r2SCAN+rVV10 gives Ca2Sc2Bi2S (space group I4/mmm) an electric field gradient Vzz at Ca of -2.34 ×10²¹ V/m², a calcium electric field gradient (EFG) asymmetry parameter of 0.00, a modulus of the calcium nuclear quadrupole coupling e²Qq/h of 2.31 MHz, a highest ν_NQR(Ca) of 0.495 MHz, an electric field gradient Vzz at Sc of -6.57 ×10²¹ V/m² and a scandium electric field gradient (EFG) asymmetry parameter of 0.37.